Calculated properties

Crystal & System & Method & Remark & Result \\
\hline
an isolated pair of neutral Ni and Cs atoms & lowest electronic state found, head-on collision, by centre-of-mass energy & scalar-relativistic ωB97M-V & not checked against measurements & r$_{min}$ at 1000 eV 0.635 Å; r$_{min}$ at 3000 eV 0.4552 Å \\
isolated neutral Os–Au diatomic system & collision: head-on, energy: CM frame, electronic state: lowest found & scalar-relativistic CCSD(T) & not checked against measurements; lacks spin-orbit coupling, which matters here; less sure, as one determinant describes the pair poorly & r$_{min}$ at 1 eV 2.033 Å; r$_{min}$ at 3 eV 1.932 Å \\
isolated neutral Cr–Zn diatomic system & collision: head-on, energy: CM frame, electronic state: lowest found & scalar-relativistic ωB97M-V & not checked against measurements & r$_{min}$ at 1 eV 2.060 Å; r$_{min}$ at 3 eV 1.834 Å; r$_{min}$ at 10 eV 1.538 Å; r$_{min}$ at 30 eV 1.259 Å; r$_{min}$ at 100 eV 0.973 Å; r$_{min}$ at 300 eV 0.735 Å \\
isolated neutral S–Ag diatomic system & collision: head-on, energy: CM frame, electronic state: lowest found & scalar-relativistic Hartree-Fock & not checked against measurements & r$_{min}$ at 1000 eV 0.557 Å; r$_{min}$ at 3000 eV 0.3799 Å \\
isolated neutral Ir–Au diatomic system & collision: head-on, energy: CM frame, electronic state: lowest found & scalar-relativistic CCSD(T) & not checked against measurements; lacks spin-orbit coupling, which matters here & r$_{min}$ at 1 eV 2.010 Å; r$_{min}$ at 100 eV 1.262 Å \\
an isolated pair of neutral Fe and Ru atoms & lowest electronic state found, head-on collision, by centre-of-mass energy & scalar-relativistic MP2 & not checked against measurements; far from CCSD(T), as second order isn't enough & r$_{min}$ at 1 eV 1.433 Å; r$_{min}$ at 3 eV 1.409 Å; r$_{min}$ at 10 eV 1.329 Å \\
an isolated pair of neutral Se and Hg atoms & lowest electronic state found, head-on collision, by centre-of-mass energy & scalar-relativistic LDA & not checked against measurements & r$_{min}$ at 1000 eV 0.696 Å; r$_{min}$ at 3000 eV 0.511 Å \\
isolated neutral Ca–Bi diatomic system & collision: head-on, energy: CM frame, electronic state: lowest found & scalar-relativistic PBE0 & not checked against measurements; lacks spin-orbit coupling, which matters here & r$_{min}$ at 1 eV 2.283 Å; r$_{min}$ at 3 eV 2.099 Å; r$_{min}$ at 10 eV 1.810 Å; r$_{min}$ at 30 eV 1.514 Å; r$_{min}$ at 100 eV 1.187 Å \\
isolated neutral Rb–Nb diatomic system & collision: head-on, energy: CM frame, electronic state: lowest found & scalar-relativistic Hartree-Fock & not checked against measurements & r$_{min}$ at 1000 eV 0.643 Å; r$_{min}$ at 3000 eV 0.4619 Å \\
an isolated pair of neutral Cl and Mn atoms & lowest electronic state found, head-on collision, by centre-of-mass energy & scalar-relativistic LDA & not checked against measurements & r$_{min}$ at 1000 eV 0.4713 Å; r$_{min}$ at 3000 eV 0.3144 Å \\
isolated neutral Cu–Rb diatomic system & collision: head-on, energy: CM frame, electronic state: lowest found & scalar-relativistic ωB97M-V & not checked against measurements & r$_{min}$ at 1000 eV 0.594 Å; r$_{min}$ at 3000 eV 0.4131 Å \\
an isolated pair of neutral Kr and Ba atoms & lowest electronic state found, head-on collision, by centre-of-mass energy & scalar-relativistic MP2 & not checked against measurements & r$_{min}$ at 1000 eV 0.699 Å; r$_{min}$ at 3000 eV 0.4909 Å \\